Calculated properties

Q: What does rev-vdW-DF2 give for the reaction cyclo[CH(SiCl)CHCHCHCH]* → cyclo[CH(Si)CHCHCHCH]* + Cl* on Ni/Si-terminated NiSi(010) (axes b < a < c)?
A: The Cl-Si bond length in the transition state (breaking bond) is 2.49 Å, the magnitude of the imaginary frequency at the transition state in the rigid-slab approximation is 111 cm⁻¹, the q$_{ads}$(TS), net Bader charge is -1.41 e and the E$_{ZPE}$(TS) − E$_{ZPE}$(IS) is -0.03 eV.

Q: What does rev-vdW-DF2 give for the formation of SiCl$_2$* and an adsorbed chlorine atom from SiCl$_3$* on silicon-terminated C49-type TiSi$_2$(021) (Miller indices for a < c < b)?
A: The Cl-Si bond length in the transition state (breaking bond) is 2.39 Å, the magnitude of the imaginary frequency at the transition state in the rigid-slab approximation is 22 cm⁻¹, the q$_{ads}$(TS), net Bader charge is -0.65 e and the E$_{ZPE}$(TS) − E$_{ZPE}$(IS) is -0.02 eV.